Simulation summary

Task: estimate the DFT (PBEsol) result for wurtzite ZnO doped with Sc (4.17% of cation sites), charge-compensated by cation vacancies (2.08% of cation sites) (0 GPa, Zn45Sc2O48 quasirandom supercell, single configuration) (remark: the same calculation in r2SCAN+rVV10 missed its lab check).
Answer: optical dielectric constant normal to the c-axis 4.97 and extraordinary component of the high-frequency dielectric tensor, E ∥ c 5.02

Q: What does HSE06 hybrid DFT give for wurtzite GaN with 4.17% Zn on the cation sublattice and 4.17% O on the anion sublattice (0 GPa, Ga46Zn2N46O2 quasirandom supercell, single configuration) (remark: the same calculation in r2SCAN+rVV10 missed its lab check)?
A: The optical dielectric constant normal to the c-axis is 5.04 and the extraordinary component of the high-frequency dielectric tensor, E ∥ c is 5.17.

Q: What does r2SCAN+rVV10 give for Y-doped wurtzite AlN (25% of cations replaced), dopants in full columns along [0001] (fully relaxed Al36Y12N48 supercell) (remark: this method missed its lab check)?
A: The optical dielectric constant normal to the c-axis is 5.01 and the extraordinary component of the high-frequency dielectric tensor, E ∥ c is 4.95.

Q: What does r2SCAN+rVV10 give for wurtzite AlN with 8.33% Ti on the cation sublattice and 8.33% C on the anion sublattice (0 GPa, Al44Ti4C4N44 quasirandom supercell, single configuration) (remark: this method missed its lab check)?
A: The optical dielectric constant normal to the c-axis is 4.69 and the extraordinary component of the high-frequency dielectric tensor, E ∥ c is 5.03.

Q: What does r2SCAN meta-GGA give for wurtzite AlN with Zn on 8.33% of the cation sites and Hf on 8.33% of the cation sites ((0001) film at +1% biaxial strain, one quasi-random Al40Zn4Hf4N48 cell) (remark: the same calculation in r2SCAN+rVV10 missed its lab check)?
A: The optical dielectric constant normal to the c-axis is 4.61 and the extraordinary component of the high-frequency dielectric tensor, E ∥ c is 4.87.

Q: What does r2SCAN meta-GGA give for wurtzite ZnO doped with 66.7% Mg on the cation sites (0 GPa, Mg32Zn16O48 quasirandom supercell, single configuration) (remark: the same calculation in r2SCAN+rVV10 missed its lab check)?
A: The optical dielectric constant normal to the c-axis is 3.16 and the extraordinary component of the high-frequency dielectric tensor, E ∥ c is 3.23.

Task: estimate the DFT (PBEsol) result for wurtzite AlN with Zn on 16.7% of the cation sites and Hf on 16.7% of the cation sites (stress-free, one quasi-random Al32Zn8Hf8N48 cell) (remark: the same calculation in r2SCAN+rVV10 missed its lab check).
Answer: optical dielectric constant normal to the c-axis 5.54 and extraordinary component of the high-frequency dielectric tensor, E ∥ c 5.82

Task: estimate the r2SCAN+rVV10 result for GaN (wurtzite), Ca content 8.33% and Hf content 8.33% of cation sites ((0001) film, -2% biaxial strain, one Ga40Ca4Hf4N48 SQS) (remark: this method missed its lab check).
Answer: optical dielectric constant normal to the c-axis 5.54 and extraordinary component of the high-frequency dielectric tensor, E ∥ c 5.84

Task: estimate the r2SCAN+rVV10 result for wurtzite ZnO with uncompensated vacancies on 6.25% of the O sites (stress-free, Zn48O45 cell) (remark: this method missed its lab check).
Answer: optical dielectric constant normal to the c-axis 4.56 and extraordinary component of the high-frequency dielectric tensor, E ∥ c 4.65

Q: What does DFT-LDA give for wurtzite GaN doped with 33.3% Yb on the cation sites (0 GPa, Ga32Yb16N48 quasirandom supercell, single configuration) (remark: the same calculation in r2SCAN+rVV10 missed its lab check)?
A: The optical dielectric constant normal to the c-axis is 6.24 and the extraordinary component of the high-frequency dielectric tensor, E ∥ c is 6.38.

Q: What does r2SCAN meta-GGA give for wurtzite Al0.75Sc0.25N doped with 8.33% Ga on the cation sites ((0001) film, -3% biaxial strain, one Al32Sc12Ga4N48 SQS) (remark: the same calculation in r2SCAN+rVV10 missed its lab check)?
A: The optical dielectric constant normal to the c-axis is 4.84 and the extraordinary component of the high-frequency dielectric tensor, E ∥ c is 5.04.

Task: estimate the r2SCAN+rVV10 result for wurtzite ZnO doped with 50% Mg on the cation sites ((0001) film, +2% biaxial strain, one Zn24Mg24O48 SQS) (remark: this method missed its lab check).
Answer: optical dielectric constant normal to the c-axis 3.43 and extraordinary component of the high-frequency dielectric tensor, E ∥ c 3.49

Task: estimate the HSE06 hybrid DFT result for AlN (wurtzite), Zn content 25% and Ge content 25% of cation sites (0 GPa, Al24Zn12Ge12N48 quasirandom supercell, single configuration) (remark: the same calculation in r2SCAN+rVV10 missed its lab check).
Answer: optical dielectric constant normal to the c-axis 4.72 and extraordinary component of the high-frequency dielectric tensor, E ∥ c 4.88

Q: What does r2SCAN+rVV10 give for wurtzite AlN doped with 2.08% B on the cation sites (0 GPa, Al47BN48 quasirandom supercell, single configuration) (remark: this method missed its lab check)?
A: The optical dielectric constant normal to the c-axis is 4.21 and the extraordinary component of the high-frequency dielectric tensor, E ∥ c is 4.40.

Task: estimate the HSE06 hybrid DFT result for wurtzite AlN with Ca on 16.7% of the cation sites and Zr on 16.7% of the cation sites (stress-free, one quasi-random Al32Ca8Zr8N48 cell) (remark: the same calculation in r2SCAN+rVV10 missed its lab check).
Answer: optical dielectric constant normal to the c-axis 4.85 and extraordinary component of the high-frequency dielectric tensor, E ∥ c 4.99

Q: What does r2SCAN+rVV10 give for wurtzite AlN doped with 8.33% Er on the cation sites (0 GPa, Al44Er4N48 quasirandom supercell, single configuration) (remark: this method missed its lab check)?
A: The optical dielectric constant normal to the c-axis is 4.45 and the extraordinary component of the high-frequency dielectric tensor, E ∥ c is 4.62.